Simulation summary

1. monoclinic BiLaSe3 (113) [P2_1/m]: r2SCAN+D4 work function φ 3.87 eV
2. trigonal Tl2Zr2N (0001) [P-3m1]: r2SCAN meta-GGA work function φ 4.38 eV
3. hexagonal WN2 (0001) [P6_3/mmc]: r2SCAN meta-GGA work function φ 6.74 eV
4. cubic InPt (210) [P2_13]: r2SCAN meta-GGA work function φ 4.47 eV